DFT results

At the PET-OMAD-S+D3(BJ) (machine-learned potential) level, orthorhombic Ga4In4As3P5 in Amm2, no. 38 shows a bulk modulus of 70 GPa.

When As2S3 (amorphous) is measured, the optical gap is 2.32 eV (Tauc plot). At the PBE0@PBE level, orthorhombic As2S3 in Pnma, no. 62 shows a theoretical band gap of 2.41 eV.

At the MACE-MPA-0 (machine-learned potential) level, La2Y2ScAl3O12 in P-4 shows a formation energy of -3.46 eV/atom.

According to DFT-PBEsol, a (1 0 0) slab of orthorhombic NiGe in Pnma, no. 62 (10.7 Å thick) has a mean distance to the nearest neighbour of 2.343 Å, a distance between the film's outermost nuclei of 9.901 Å and a shortest distance between two atoms of 2.307 Å.

At the SevenNet-0 (machine-learned potential) level, NaLi3I4 in Pm-3m shows a bulk modulus of 17 GPa.

According to DFT-PBEsol, Ga substituting for Al (4-fold site) in Al2CS in P3m1 (1 in 18) has a substitution energy of 0.85 eV.

According to DFT-PBE, a neutral Ni-on-Si antisite (Ni_Si) (10-fold site) in rhombohedral NiPdSi4 in R-3m, no. 166 (supercell size: 24 atoms, reference: pure elements) (remark: doubtful: it includes the strain energy of another functional's geometry) has a formation energy of -0.77 eV.

In the lab, Y2O3 (cubic, Ia-3) shows a mean surface energy of 1.66 J/m² (surface enthalpy). At the PET-OMat-S (machine-learned potential) level, a (0001) slab of rhombohedral Y2O3 in R-3c, no. 167 (5.0 Å thick) shows a surface energy of 1.23 J/m2.

At the DFT (r2SCAN) level, a neutral O interstitial defect (O_i) in tetragonal InScN2 in P4/mmm, no. 123 (supercell size: 32 atoms, reference: pure elements) shows a formation energy of 0.69 eV.

As measured, InP (F-43m) has an electron affinity of 4.4 eV (approximate value). At the vdW-DF-cx level, the (10-10) surface of wurtzite InP in P63mc (10.8 Å film) shows an electron affinity of 4.25 eV.

At the DFT (r2SCAN) level, Br substituting for O (next to 2 Ta and 1 W) in TaWO4 in Cmmm (12.5% Br) (remark: doubtful: a reported test of magnetic order or of stability may not show what is said of it) shows a density of states within about 0.4 eV of the Fermi level of 0.370 states/eV per atom.

At the MACE-MPA-0 (machine-learned potential) level, a (1 1 0) slab of tetragonal PbNa in P4/mmm, no. 123 (9.5 Å thick) shows a surface energy of 0.28 J/m2.

At the PBE+D3(BJ) level, monoclinic Bi4Sb4Se5STe6 in Pm, no. 6 shows a formation energy of -0.27 eV/atom.

According to DFT-PBEsol, a (0001) slab of hexagonal PtMn3 in P63/mmc, no. 194 (8.0 Å thick) (remark: doubtful) has a work function of 5.35 eV.

According to PET-OMat-S (machine-learned potential), orthorhombic Sn8AuNi in C222, no. 21 has a lowest optical phonon at the zone centre (negative if imaginary) of 38.68 cm⁻¹.

At the DFT-PBE level, TaSi5C6 in P3m1 shows a density of states within about 0.4 eV of the Fermi level of 0.179 states/eV per atom.